SCAN gives OsAlO4 (space group P21/c) a magnetic moment of 0.17 μB per atom.
DFT (r2SCAN) gives Hg2Zn3Se2Te3 (space group R3m) a hole mass (harmonic mean over directions) of 0.102 m_e.